Simulation summary

formula	space group	method	result
BaTaV2O8	P1	r2SCAN+U	density of states effective mass for electrons 1.3 m_e; effective density of states in the conduction band at room temperature 3.9e+19 per cm³; gap to the next-higher conduction band in the same spin channel 0.22 eV; hole eff. mass 8.4 m_e; hole density-of-states effective mass 10 m_e; valence-band effective DOS at room temperature 7.9e+20 per cm³
SrEu2PdO5	P4/mbm	DFT (r2SCAN)	heat of formation -2.5 eV atom⁻¹
KPdHfF7	Pnna	DFT (r2SCAN)	stiffness matrix element C44 14.6 GPa; stiffness matrix element C55 38.1 GPa; stiffness matrix element C66 11.2 GPa
LaPdAl11	C2/m	DFT (r2SCAN)	stiffness matrix element C11 154 GPa; stiffness matrix element C12 58.8 GPa; stiffness matrix element C13 68.6 GPa; stiffness matrix element C22 168 GPa; stiffness matrix element C23 70.2 GPa; stiffness matrix element C33 103 GPa